Computed values

Within r²SCAN ΔSCF on r²SCAN+rVV10 geometries, an In atom (bonded to 3 C, and to O of the surface) of intact adsorbed InEt3 on a-InGaZnO$_4$ (6.9 OH/nm²) (at a coverage of 0.86/nm²) (remark: its lab check passed, but had no case like this; one small patch, and a learned potential made the glass; the surface is metastable, as it has a lower form; its calibration, in a metal, may not carry over) is found to have a core-level In 3d5/2 binding energy (from the vacuum level of the adsorbate-free surface, calibrated to one measured line) of 448.36 eV.